Task: estimate the r2SCAN+rVV10 result for CsTiOF3 [P31m].
Answer: heat of formation -3.48 eV atom⁻¹

Task: estimate the hybrid DFT (HSE06) result for K2NaAlH6 [Fm-3m].
Answer: heat of formation -0.28 eV atom⁻¹

Q: What does r2SCAN+rVV10 give for NH4InBr2 [P-4m2]?
A: The heat of formation is -0.62 eV atom⁻¹.

Q: What does r2SCAN+rVV10 give for Rb2Hg3Se4 [C222]?
A: The heat of formation is -0.63 eV atom⁻¹.